Q: What does r2SCAN give for rhombohedral Mg2Ir3Ge in R-3m (remark: metallic, and in good metals electrons carry most of the heat)?
A: The longitudinal sound speed is 4.79 km/s, the transverse sound speed is 2.40 km/s, the mean sound speed is 2.69 km/s, the Debye temperature is 318 K and the minimum lattice thermal conductivity is 0.84 W/(m K).

Task: estimate the r2SCAN+rVV10 result for the 197Au Mössbauer spectrum of orthorhombic KCeAuSe3 in Cmcm.
Answer: quadrupole splitting (Au) -1.03 mm/s, field gradient Vzz (Au) -9.67 ×10²¹ V/m² and field gradient's asymmetry (Au) 0.18

Task: estimate the evGW0 result for monoclinic Ba2ZnV2O8 in P21/c (at the r²SCAN equilibrium geometry).
Answer: calculated band gap 6.26 eV

Q: What does r2SCAN+U give for cubic NdCu3Fe4O12 in Im-3 (at T = 300 K)?
A: The median free path (heat carriers) is 99 nm, the median speed (heat carriers) is 3.8 km/s and the median lifetime (heat carriers) is 26 ps.